crystal & symmetry & case & theory & remark & result \\
\hline
Pca2_1 HfO$_{2}$:(La,Sc) with 3.12% La and 3.12% Sc on the cation sublattice and 1.56% charge-compensating V_O on the O sublattice & - & stress-free, one quasi-random Hf30LaScO63 cell, uniform polarization reversal through the tetragonal structure & r2SCAN+rVV10 & this method missed its lab check; the tetragonal structure is distorted; real films switch at far lower fields & forward-switching intrinsic E$_{c}$, from the steepest gradient of the energy–polarization path 18.3 MV/cm; backward-switching intrinsic E$_{c}$, from the steepest gradient of the energy–polarization path 13.8 MV/cm \\
dititanium nitride & P4$_{2}$/mnm & C trapped at a vacancy of N, C next to 6 Ti, including the vacancy's formation, C taken from CH4 with release of H2, removed N referred to the pure element & r2SCAN+rVV10 on rescaled r2SCAN geometries & not checked against measurements & solution energy without ZPE correction 3.29 eV; dissolution energy with r2SCAN zero-point correction 2.74 eV \\
low-density a-InGaZnO$_{4}$ (ρ = 5.24 g/cm³) & - & O atom (bonded to 2 In, 1 Ga and 1 Zn; 2.78 Å from the defect) at an O vacancy (charge +2; the missing O was bonded to 2 In and 2 Zn; nearest metals Zn at 2.3 Å, Zn at 3.1 Å, In at 3.1 Å and In at 3.2 Å) & HSE06 on r2SCAN geometries & such values missed their lab check; a learned potential made the glass & ¹⁷O quadrupolar coupling constant C_Q 1.72 MHz \\
gaseous NiH2 & - & name: nickel dihydride & ωB97X-D3(BJ) & a ground state's spin is unsure & vibrational wavenumber in the harmonic approximation (mode 1 out of 3, lowest first) 626 cm^-1; vibrational wavenumber in the harmonic approximation (mode 2 out of 3, lowest first) 1759 cm^-1; vibrational wavenumber in the harmonic approximation (mode 3 out of 3, lowest first) 1867 cm^-1 \\
beta-trisilicon tetranitride & P6$_{3}$/m & nearest-neighbor B$_{Si}$–P$_{Si}$ pair, charge +1, spin 1/2, about C1 symmetry, nucleus: P with 4 N at 1.65 to 1.67 Å, part of the defect, 4.1 Å from the atom with the most spin & HSE06 & - & integrated spin magnetization in the atom's Voronoi volume 0.000 electrons \\
N vacancy near the interface of a Si$_{3}$N$_{4}$ layer on the polar faces of Al$_{0.25}$Ga$_{0.75}$N & - & 5.3 Å into the amorphous Si3N4 from interface 2, the N face, (000-1), of Al0.25Ga0.75N against Si3N4, at a site bonded to 3 Si & HISS & one site in one model; includes a wider rearrangement of the stack; the same calculation in HSE06 missed its lab check & E(+1/-1) − E$_{V}$, with E$_{V}$ of Al$_{0.25}$Ga$_{0.75}$N 4.39 eV \\
the reaction Zn(C2H5)2(g) + MoO2Br2(g) → Mo(s) + ZnBr2(g) + C2H6(g) + 2 CO(g) + 2 H2(g) & - & - & ωB97M(2) with measured sublimation enthalpies & the same calculation in ωB97M-V missed its lab check & enthalpy of reaction at 298 K 0.21 eV \\
S occupying a single Si vacancy 0.6 Å below the δ-Ni$_{2}$Si(100) surface with Ni termination & - & axes b < a < c, S relaxes off the site & BEEF-vdW on rescaled rev-vdW-DF2 geometries & the same calculation in rev-vdW-DF2 missed its lab check on pure metals & segregation energy ΔE$_{seg}$ referenced to a like site 3.5 Å beneath the surface (negative values favour this site) -2.17 eV \\
amorphous Al$_{2}$O$_{3}$ surface at a coverage of 7.2 OH per nm² & - & C atom (bonded to 3 H and N; one of 2 alike) of intact adsorbed 1,3-dimethylimidazol-2-ylidene, coverage 0.90 per nm² & HSE06 ΔSCF on r2SCAN+rVV10 geometries & not checked against measurements; one small patch, and a learned potential made the glass; the surface is metastable, as it has a lower form & core-level C 1s binding-energy shift (relative to C bonded to 3 H and N in gaseous IMe) 0.02 eV \\
gas-phase reaction Te(iBu)2 → Te(iBu) + iBu & - & - & ωB97M-V//PBE0-D3(BJ) & - & BDE_298 216.1 kJ mol⁻¹; free energy change ΔG for the reaction at 298 K, 1 bar 158 kJ mol⁻¹; free energy change ΔG for the reaction at 500 K, 1 bar 115 kJ mol⁻¹; free energy change ΔG for the reaction at 700 K, 1 bar 73 kJ mol⁻¹ \\
the reaction C2H4* → CH2CH* + H* on Si-terminated C49-TiSi2(021) (axes a < c < b) & - & - & r2SCAN+rVV10//rev-vdW-DF2 & not checked against measurements & energy of reaction with all species adsorbed separately -0.03 eV \\
nickel monoaluminide & Pm$\bar{3}$m & C trapped at a vacancy of Al & r2SCAN+rVV10 on rescaled r2SCAN geometries & not checked against measurements; the lone vacancy reconstructs, with one Ni atom moved from its own site to a site of Al & log10 of the vacancy concentration per host atom required to trap 50% of the C at 100 °C -18.2; log10 of the vacancy concentration per host atom required to trap 50% of the C at 400 °C -10.1; log10 of the vacancy concentration per host atom required to trap 50% of the C at 800 °C -6.4 \\
formation of NH$_{3}$ and Si(OH)$_{2}$(NH$_{2}$)$_{2}$ from Si(OH)(NH$_{2}$)$_{3}$ and H$_{2}$O in aqueous solution & - & undissociated molecules at 1 mol/L in pure water, no explicit solvent & LC-ωPBE-D3(BJ)/SMD//B3LYP-D4 & checked against only a few measurements & reaction free energy at 25 °C -48.1 kJ mol⁻¹ \\
anatase modification of TiO$_{2}$ & - & (101) film at 0% biaxial strain, space group I41/amd, the ideal anatase cell's axes & PBEsol on r2SCAN+rVV10 geometries & not checked against measurements & average Born effective charge of Ti along the a axis 6.56 e; site-averaged b-axis Born effective charge of titanium 6.56 e; mean titanium Born dynamical charge along c 5.73 e; average Born effective charge of O along the a axis -3.28 e; site-averaged b-axis Born effective charge of oxygen -3.28 e; mean oxygen Born dynamical charge along c -2.87 e \\
Ir(111)-(2×2) with 0.25 ML of O in fcc sites & - & surface Ir atom (bonded to O and 9 Ir, and to Zr of the adsorbate; 1.3 Å below the adsorbate-free surface's top heavy atom) beside intact adsorbed Zr(NMe2)4, coverage 0.98 per nm² & PBEsol ΔSCF on r2SCAN+rVV10 geometries & its lab check passed, but had no case like this & Ir 4f7/2 BE (vs. E$_{F}$, one-point calibration to experiment) 60.72 eV; Ir 4f7/2 BE shift from the substrate signal -0.09 eV \\
amorphous In-Ga-O with In:Ga = 3:1 & - & H atom (of a hydroxyl; nearest O at 1.021 and 1.50 Å; its O has Ga at 1.92 Å (which has 5 O), In at 2.14 Å (6 O), In at 2.25 Å (6 O)) at interstitial H (charge +1; as a hydroxyl; nearest metals Ga at 2.4 Å, In at 2.5 Å, Ga at 2.5 Å, In at 2.5 Å and In at 2.6 Å) & r2SCAN & such values missed their lab check, which had only other elements; a learned potential made the glass; the structure isn't a minimum in HSE06 & nuclear quadrupole coupling constant C_Q of ²H 0.141 MHz; asymmetry parameter of the nuclear quadrupole interaction 0.03 \\
TiN(100) (clean surface) & - & reaction triazole → C2H2N3* + H* (by N-H scission, on the surface's metal atoms; triazole = 1,2,4-triazole), 1.16 nm² cell, gas at 10 Pa & transition-state theory on rev-vdW-DF2//r2SCAN+rVV10 & this method missed its lab check on sticking probabilities; assumes that the H is carried off; with estimated vibrations & log10 of the net turnover frequency in s⁻¹ at 150 °C, neglecting competing reactions 0.9; log10 of the net turnover frequency in s⁻¹ at 250 °C, neglecting competing reactions 0.7; log10 of the net turnover frequency in s⁻¹ at 350 °C, neglecting competing reactions 0.7; log10 of the net turnover frequency in s⁻¹ at 450 °C, neglecting competing reactions 0.7 \\
the gas-phase ion-pair formation e⁻ + SiH2(C2H4) → SiH2⁻ + C2H4⁺ + e⁻ & - & - & PBE0-D3(BJ)//ωB97X-D3(BJ) & not checked against measurements & 0 K thermochemical threshold energy 11.13 eV \\
(Zn, Ta)-codoped w-AlN with Zn on 16.7% and Ta on 8.33% of cation sites & - & stress-free, one quasi-random Al36Zn8Ta4N48 cell & r2SCAN+rVV10 & - & ECN(N) 3.9; mean interatomic distance from N to its bonded neighbors 1.913 Å \\
aluminium & Fm$\bar{3}$m & Ga$_{Al}$ center & RPBE & the same calculation in PBEsol missed its lab check & relaxation volume ΔV$_{rel}$ 1.7 Å^3; rate of change of formation energy with (111) in-plane biaxial tensile strain -9 meV/%; dE_f/dε (uniaxial stress ∥ [100], tensile ε > 0) -2 meV/% \\
Ta$_{3}$B$_{2}$ & P4/mbm & - & r2SCAN + Boltzmann transport & this method missed its lab check & a-axis phonon-limited resistivity at 373 K 14.7 μΩ-cm; electron-phonon resistivity at 373 K along [001] 8.66 μΩ-cm; phonon-limited electrical resistivity at 373 K, averaged over directions 11.9 μΩ-cm \\
carbon & Fd$\bar{3}$m & Sb$_{C}$ center, neutral, 1 unpaired electron, 1e20 defects/cm³, 300 K, relaxation-time approximation & HSE06 (partly with r2SCAN force constants) + T-matrix and Boltzmann transport & the same calculation in r2SCAN missed its lab check; leaves out scattering by the defect's spin or reorientation; rough, as its electronic state depends on the k-points; the force constants are rough & frequency below which phonons contribute 50% of κ$_{L}$ 11 THz; phonon MFP at 50% thermal conductivity accumulation 120 nm \\
amorphous In-Ga-Zn-O (In:Ga:Zn = 3:1:2) & - & O atom (bonded to 1 In and 2 Zn at 1.87 to 2.00 Å), defect-free, quenched sample 5 & r2SCAN & such values missed their lab check; a learned potential made the glass & ¹⁷O quadrupolar coupling constant C_Q 3.96 MHz; asymmetry parameter of the nuclear quadrupole interaction 0.25 \\
quartz (silicon(IV) oxide) & P3$_{2}$21 & Cu$_{Si}$ center & r2SCAN with HSE06 band edges & the carriers may be the host's own; a charge may not be stable; this method missed its lab check & highest stable charge state 1 e \\
planar-constrained hexagonal h-AlN with 16.7% of the cations replaced by In & - & clamped to the wurtzite phase's (0001) plane at -1% biaxial strain, one quasi-random Al40In8N48 cell & r2SCAN+rVV10 & - & crystal volume per cation-sublattice site 20.34 Å^3; lattice parameter ratio c/a 1.517; mean biaxial stress (tension positive) -35.4 GPa \\
hydrolysis of the Si–N bond in the silicon nitride cluster model Si(NH$_{2}$)$_{3}$-NHSiH$_{3}$ by water in aqueous solution & - & 3 further explicit waters, in pure water, associative path & DLPNO-CCSD(T)/CBS//B3LYP-D4 plus ωB97M-V/SMD solvation & this method missed its lab check & G(reactant complex) − G(separated reactants) at 25 °C 15.2 kJ mol⁻¹; Gibbs free energy of the first transition state (Si-O bond formation) relative to the separated reactants at 25 °C 85.9 kJ mol⁻¹; free-energy difference at 25 °C (first intermediate, an adduct, minus separated reactants) -4.2 kJ mol⁻¹; Gibbs free energy of the second transition state (H transfer) relative to the separated reactants at 25 °C 42.5 kJ mol⁻¹; G$_{rel}$ of intermediate 2 (adduct, 25 °C, reference: reactants at infinite separation) 39.4 kJ mol⁻¹; Gibbs energy of the third reaction intermediate (adduct) minus the summed Gibbs energies of the individual reactants at 25 °C 19.9 kJ mol⁻¹ \\
polar orthorhombic (Pca21) ZrO2 with V on 12.5% of the cation sites and compensating vacancies on 3.12% of the cation sites & - & stress-free, one quasi-random Zr27V4O64 cell & LDA & not checked against measurements; uncertain, as one strain is very soft & Hill average of the bulk modulus, K$_{H}$ 179 GPa; G$_{VRH}$ 77 GPa \\
pristine Co(0001) & - & ordered monolayer of the thiol C11H24S (R-SH → RS* + ½ H2, R = undecyl), 5.44 molecules per nm², 2 per cell & optB88-vdW on rev-vdW-DF2 geometries & not checked against measurements; uncertain by about 0.2 μB & ΔM$_{spin}$ of the FM slab upon adsorption -0.5 μB per molecule \\
amorphous In-Ga-Zn-O (In:Ga:Zn = 4:1:1) & - & O atom (neighbours In at 2.06 Å (which has 4 O), Ga at 2.14 Å (5 O), In at 2.19 Å (5 O), Zn at 2.28 Å (5 O); 2.59 Å from the defect) at an O vacancy (charge +2; the missing O was bonded to 3 In and 1 Ga; nearest metals In at 2.2 Å, In at 2.4 Å, Ga at 2.6 Å, In at 2.8 Å and In at 3.8 Å) & r2SCAN with half a core hole & such values missed their lab check; a learned potential made the glass & oxygen K-edge absorption threshold shift ΔE relative to the same atom in the absence of the defect -1.23 eV; shift of the intensity-weighted mean energy of the O K-edge absorption vs. the same atom with the defect absent -0.56 eV \\
rutile-phase TiO$_{2}$ containing 4 In and 4 Ta in place of Ti atoms per 8 formula units & - & lowest arrangement found, stress-free, space group P-421m & PBEsol & not checked against measurements & lowest zone-center optical phonon frequency of the 24-atom cell without LO-TO splitting 57 cm^-1; highest optical phonon frequency at q = 0 (24-atom cell, no non-analytical correction) 841 cm^-1 \\
EtOH adsorbed on chlorinated monoclinic HfO2(-111), with 2.3 terminal Cl and 6.9 bridging Cl per nm² & - & coverage 0.76 per nm², intact & r2SCAN+rVV10 & - & surface deformation energy 0.64 eV; molecular deformation energy on adsorption 0.05 eV; interaction energy of the strained adsorbate and surface in the distortion/interaction analysis -1.30 eV; non-local van der Waals contribution to the adsorption energy -0.28 eV \\
amorphous In-Ga-Zn oxide (In:Ga:Zn = 1:1:2) & - & Zn atom (neighbours O at 1.94, 1.95 and 1.99 Å; nearest metal Zn at 2.85 Å; 1.87 Å from the defect) at an O vacancy (charge +1; the missing O was bonded to 1 In, 1 Ga and 2 Zn; nearest metals Zn at 1.9 Å, Zn at 1.9 Å, In at 2.2 Å, Ga at 2.9 Å and Ga at 3.6 Å) & HSE06 on r2SCAN geometries & not checked against measurements; a learned potential made the glass; it may ionize in a larger cell; the isotropic part lacks core polarization; this form is never the stable one in HSE06 & A$_{iso}$(⁶⁷Zn) 190 MHz; principal value of A(⁶⁷Zn) with the smallest magnitude 181 MHz; ⁶⁷Zn hyperfine tensor eigenvalue of second-largest magnitude 182 MHz; ⁶⁷Zn HFC tensor principal value of greatest magnitude 206 MHz \\